monoclinic Ga2O3, defect pair of a beryllium atom occupying a gallium lattice site and an indium atom occupying a gallium lattice site, charge 0, spin 1/2, on the Ga site with 4 O at a mean 1.84 Å and the Ga site with 6 O at a mean 2.00 Å, about C1 symmetry, nucleus: In with 6 O at 2.06 to 2.22 Å, part of the defect, 2.22 Å from the atom with the most spin by PBEsol on HSE06 geometries -> quadrupole coupling eQVzz/h of ¹¹⁵In 161 MHz, net spin on the atom (in its Voronoi cell) -0.004 electrons
cubic In2O3, defect pair of an aluminum atom occupying an indium lattice site and an aluminum atom occupying an indium lattice site, charge +1, spin 1/2, on the In site with 6 O at a mean 2.18 Å and the In site with 6 O at a mean 2.19 Å, about C1 symmetry, nucleus: In with 6 O at 2.11 to 2.32 Å, 2.32 Å from the atom with the most spin by HSE -> quadrupole coupling eQVzz/h of ¹¹⁵In -158 MHz, field-gradient asymmetry η 0.64, net spin on the atom (in its Voronoi cell) -0.009 electrons, net s spin on the atom (in its PAW sphere) -0.010 electrons, net p spin on the atom (in its PAW sphere) -0.008 electrons, net d spin on the atom (in its PAW sphere) 0.005 electrons
InGaZnO4 [P2/m], defect pair of a nitrogen atom occupying an oxygen lattice site and a nitrogen atom occupying an oxygen lattice site, Ga and Zn ordered in rows, charge +1, spin 1/2, on the O site with 2 Ga and 2 Zn at a mean 1.99 Å and the O site with 2 Ga and 2 Zn at a mean 1.99 Å, about C2h symmetry, nucleus: In with 6 O at 2.17 to 2.22 Å, 5.34 Å from the atom with the most spin, mean of 4 alike by HSE -> quadrupole coupling eQVzz/h of ¹¹⁵In 135 MHz, field-gradient asymmetry η 0.40, net spin on the atom (in its Voronoi cell) 0.000 electrons
m-HfO2, defect pair of an indium atom occupying a hafnium lattice site and copper at an interstitial site, charge +1, spin 1/2, about C1 symmetry, nucleus: In with 7 O at 2.11 to 2.38 Å and 1 Cu at 2.51 Å, part of the defect, 2.51 Å from the atom with the most spin by HSE -> quadrupole coupling eQVzz/h of ¹¹⁵In -109 MHz, field-gradient asymmetry η 0.66, net spin on the atom (in its Voronoi cell) -0.003 electrons, net s spin on the atom (in its PAW sphere) -0.001 electrons, net p spin on the atom (in its PAW sphere) -0.002 electrons, net d spin on the atom (in its PAW sphere) -0.001 electrons